Simulation summary

Hf2Ti2CN3 (Pmmm) was studied in r²SCAN, where its electron-phonon coupling constant λ equals 0.521 and its electrons' mean free path at 300 K equals 5.977 nm.
CoGeSi (No. 216) was studied in r²SCAN, where its electron-phonon coupling constant λ equals 0.500 and its electrons' mean free path at 300 K equals 7.363 nm.
VMo2Si6 (No. 21) was studied in r²SCAN, where its electron-phonon coupling constant λ equals 0.221 and its electrons' mean free path at 300 K equals 8.148 nm.
ZrZnGa (C2/m) was studied in r²SCAN, where its electron-phonon coupling constant λ equals 0.255 and its electrons' mean free path at 300 K equals 8.337 nm.
V3Ag (Cmmm) (on the lattice of V3Zn) was studied in r²SCAN, where its electron-phonon coupling constant λ equals 0.630 and its electrons' mean free path at 300 K equals 3.692 nm.
Within GGA-PBEsol, Rh2YCa (No. 225) is found to have an electron-phonon coupling constant λ of 0.120 and an electrons' mean free path at 300 K of 30.72 nm.
Within r²SCAN, Hf2ScN2 (No. 71) is found to have an electron-phonon coupling constant λ of 0.598 and an electrons' mean free path at 300 K of 4.555 nm.
Co3PtRu2Ta2 (No. 12) was studied in r²SCAN, where its electron-phonon coupling constant λ equals 0.314 and its electrons' mean free path at 300 K equals 7.128 nm.
LaAg2Ca (No. 225) was studied in GGA-PBEsol, where its electron-phonon coupling constant λ equals 0.402 and its electrons' mean free path at 300 K equals 6.047 nm.
InIr7 (No. 225) was studied in r²SCAN, where its electron-phonon coupling constant λ equals 0.406 and its electrons' mean free path at 300 K equals 7.412 nm.
Within r²SCAN, W2TiTa (No. 44) is found to have an electron-phonon coupling constant λ of 0.492 and an electrons' mean free path at 300 K of 5.831 nm.
ZnIr2Ba2 (No. 71) was studied in r²SCAN (remark: doubtful), where its electron-phonon coupling constant λ equals 2.038 and its electrons' mean free path at 300 K equals 3.503 nm.
InCuAgHf (No. 216) was studied in r²SCAN (remark: doubtful: two programs disagree under PBEsol), where its electron-phonon coupling constant λ equals 0.347.
Within r²SCAN, ordered Ta0.5Nb0.5W (No. 12) is found to have an electron-phonon coupling constant λ of 0.449 and an electrons' mean free path at 300 K of 10.36 nm.
Within GGA-PBEsol, ordered Ti2Si0.5Sn0.5 (No. 12) (on the lattice of Ti4AlSn) is found to have an electron-phonon coupling constant λ of 0.448 and an electrons' mean free path at 300 K of 3.020 nm.
Mo2TiTaSi4 (No. 6) was studied in r²SCAN, where its electron-phonon coupling constant λ equals 0.432 and its electrons' mean free path at 300 K equals 3.910 nm.
Within r²SCAN, AlHfSr2O6 (No. 225) is found to have an electron-phonon coupling constant λ of 0.146 and an electrons' mean free path at 300 K of 6.975 nm.
Within GGA-PBEsol, ordered Ta0.5Nb0.5Co3 (No. 225) (+3% biaxial strain in the (110) plane) is found to have an electron-phonon coupling constant λ of 0.217 and an electrons' mean free path at 300 K of 7.392 nm.
Mo2WVSi8 (No. 47) was studied in r²SCAN, where its electron-phonon coupling constant λ equals 0.237 and its electrons' mean free path at 300 K equals 8.812 nm.
Within r²SCAN, V2AlC MAX phase (P63/mmc) (-1.5% biaxial strain in the (10-10) plane) is found to have an electron-phonon coupling constant λ of 0.322 and an electrons' mean free path at 300 K of 7.484 nm.
Within r²SCAN, ZnPtTiMg (No. 216) is found to have an electron-phonon coupling constant λ of 0.475 and an electrons' mean free path at 300 K of 8.743 nm.
Within r²SCAN, TiTa3C4 (No. 47) is found to have an electron-phonon coupling constant λ of 0.693 and an electrons' mean free path at 300 K of 4.845 nm.
Within GGA-PBEsol, MgInCu4 (F-43m) is found to have an electron-phonon coupling constant λ of 0.340 and an electrons' mean free path at 300 K of 11.25 nm.
Within GGA-PBEsol, W2Ti (No. 227) is found to have an electron-phonon coupling constant λ of 0.225 and an electrons' mean free path at 300 K of 14.74 nm.
Ti3VC2Ga2 (No. 156) was studied in r²SCAN (remark: doubtful), where its electron-phonon coupling constant λ equals 0.431.
Within r²SCAN, Mo3Nb (No. 131) (remark: doubtful) is found to have an electron-phonon coupling constant λ of 0.577.
ordered MoSb0.5P0.5 (No. 31) was studied in r²SCAN, where its electron-phonon coupling constant λ equals 0.563 and its electrons' mean free path at 300 K equals 3.095 nm.
Within r²SCAN, Zr3Mg (No. 59) (remark: doubtful) is found to have an electron-phonon coupling constant λ of 0.478 and an electrons' mean free path at 300 K of 2.445 nm.
Within GGA-PBEsol, orthorhombic NiGe (Pnma) (+3% uniaxial strain along [010], other dimensions held) is found to have an electron-phonon coupling constant λ of 0.206 and an electrons' mean free path at 300 K of 13.14 nm.
Within r²SCAN, HfNbC2 (R-3m) (+1% biaxial strain in the (11-20) plane) is found to have an electron-phonon coupling constant λ of 0.686 and an electrons' mean free path at 300 K of 4.489 nm.
Within GGA-PBEsol, AlZnCuTi (No. 216) (on the lattice of TiPdZnAl) is found to have an electron-phonon coupling constant λ of 0.306 and an electrons' mean free path at 300 K of 6.231 nm.
Within r²SCAN, Mo2Ta (No. 227) is found to have an electron-phonon coupling constant λ of 1.222 and an electrons' mean free path at 300 K of 1.657 nm.